Computed values

Formula & Symmetry & Case & experiment & Method & Electron work function [eV] \\
\hline
LaMnCoGe2 & I-4m2 & (101) surface, ending in Mn over Ge & - & r2SCAN meta-GGA & 4.1 \\
Zr2TiTe6 & C2/m, monoclinic & (1 0 -1) surface plane, top layer Te, then Zr & - & r2SCAN+rVV10 & 5.1 \\
Zr3CoNiPdAl3 & P-6, hexagonal & (11-21) surface plane, top layer NiAl, then Zr & - & r2SCAN meta-GGA & 4.3 \\
YCuSi & P63/mmc, hexagonal & (10-12) surface plane, top layer CuSi, then 2 Y & - & r2SCAN meta-GGA & 3.2 \\
YBi2Cu2O4Se2 & I4/mmm & (101) surface, ending in O over Bi & - & r2SCAN meta-GGA & 4.9 \\
Li2PdSb & F-43m, cubic & (1 1 1) surface plane, top layer Li, then Pd & - & r2SCAN meta-GGA & 2.9 \\
CmSi2 & I41/amd, tetragonal & (1 0 1) surface plane, top layer Cm, then Si & - & r2SCAN meta-GGA & 2.7 \\
MnGaSe3 & Pnma, orthorhombic & (0 0 1) surface plane, top layer Se, then Se and Mn & - & r2SCAN meta-GGA & 5.3 \\
TaRhGe & Pnma & (100) surface, ending in Ta over Rh & - & r2SCAN meta-GGA & 3.8 \\
DyPtP & P-6m2, hexagonal & (10-11) surface plane, top layer Pt, then Dy & - & r2SCAN meta-GGA & 3.8 \\
hexagonal Sc3In & - & (0001) surface plane, top layer Sc3In, then Sc3In & - & r2SCAN meta-GGA & 3.8 \\
Ba5Sb4 & Cmce & (201) surface, ending in half a plane of Ba over Ba and 2 Sb & - & r2SCAN+rVV10 & 3.2 \\
diamond-cubic Ge & Fd-3m & (110) surface, ending in Ge over Ge & Ge (Fd-3m): work function 4.4 eV (clean surface) & r2SCAN meta-GGA & 4.8 \\
La2Ni2Al & C2/c, monoclinic & (1 1 0) surface plane, top layer 2 La, then Ni & - & r2SCAN meta-GGA & 2.6 \\
Ge2TeSe & Pm & (100) surface, ending in half a plane of Te over Ge & - & r2SCAN+rVV10 & 5.3 \\
Ca2Ir3Al9 & Cmcm, orthorhombic & (0 0 1) surface plane, top layer Ca2Al3, then 2 Al & - & r2SCAN meta-GGA & 3.4 \\
stannite copper manganese tin selenide & I-42m, tetragonal & (1 1 0) surface plane, top layer 0.5 Se (out of Cu2Se2), then MnSnSe2 & - & r2SCAN meta-GGA & 5.4 \\
LaRhIn5 & P4/mmm & (001) surface, ending in LaIn over 2 In & - & r2SCAN meta-GGA & 3.1 \\
Mn2Al3 & P4132, cubic & (1 1 1) surface plane, top layer 3 Al, then 3 Al and 3 Mn & - & r2SCAN meta-GGA & 4.5 \\
Ti2Cu3 & I4/mmm & (101) surface, ending in half a plane of Cu over Ti & - & r2SCAN meta-GGA & 4.0 \\
C14 Laves phase TbTc2 & - & (10-11) surface plane, top layer Tc, then TbTc & - & r2SCAN meta-GGA & 3.1 \\
Sc5Se7 & C2/m, monoclinic & (0 0 1) surface plane, top layer Se, then Sc & - & r2SCAN meta-GGA & 3.9 \\
Mg2TiRh5B2 & P4/mbm & (110) surface, ending in half a plane of Ti over MgRh2 & - & r2SCAN meta-GGA & 3.4 \\
Sc4Cu3Ag & P4/mmm & (101) surface, ending in Sc over Sc & - & r2SCAN meta-GGA & 3.4 \\